| compound | space group | theory | result |
|---|---|---|---|
| GaRhF6 | R-3 | r2SCAN | rms displacement at 298 K (Ga, c) 0.066 Å; rms displacement at 298 K (Ga, perpendicular to c) 0.069 Å; rms displacement at 298 K (Rh, c) 0.061 Å; rms displacement at 298 K (Rh, perpendicular to c) 0.063 Å; rms displacement at 298 K (F, c) 0.098 Å; rms displacement at 298 K (F, perpendicular to c) 0.091 Å |
| AgAlTeS | Cc | r²SCAN+rVV10 | rms displacement at 298 K (Ag, a) 0.166 Å; rms displacement at 298 K (Ag, b) 0.167 Å; rms displacement at 298 K (Ag, c) 0.168 Å; rms displacement at 298 K (Al, a) 0.115 Å; rms displacement at 298 K (Al, b) 0.113 Å; rms displacement at 298 K (Al, c) 0.108 Å |
| CoO6Sr3Zn | C2/c | r²SCAN+U | rms displacement at 298 K (Co, a) 0.058 Å; rms displacement at 298 K (Co, b) 0.061 Å; rms displacement at 298 K (Co, c) 0.058 Å; rms displacement at 298 K (O, a) 0.082 Å; rms displacement at 298 K (O, b) 0.082 Å; rms displacement at 298 K (O, c) 0.084 Å |
| CaO6Ta2 | C2/m | r2SCAN | rms displacement at 298 K (O, a) 0.087 Å; rms displacement at 298 K (O, b) 0.089 Å; rms displacement at 298 K (O, c) 0.089 Å |
| Al2Cs2O9P2 | P-1 | r2SCAN | rms displacement at 298 K (Cs, a) 0.143 Å; rms displacement at 298 K (Cs, b) 0.159 Å; rms displacement at 298 K (Cs, c) 0.151 Å; rms displacement at 298 K (Al, a) 0.093 Å; rms displacement at 298 K (Al, b) 0.086 Å; rms displacement at 298 K (Al, c) 0.113 Å |
| α-Ga2O3 | R-3c | r2SCAN | rms displacement at 298 K (Ga, c) 0.063 Å; rms displacement at 298 K (Ga, perpendicular to c) 0.058 Å; rms displacement at 298 K (O, c) 0.069 Å; rms displacement at 298 K (O, perpendicular to c) 0.063 Å |
| monoclinic Cl3CsSn | P21/c | r²SCAN+rVV10 | rms displacement at 298 K (Cs, a) 0.220 Å; rms displacement at 298 K (Cs, b) 0.197 Å; rms displacement at 298 K (Cs, c) 0.190 Å; rms displacement at 298 K (Sn, a) 0.178 Å; rms displacement at 298 K (Sn, b) 0.189 Å; rms displacement at 298 K (Sn, c) 0.199 Å |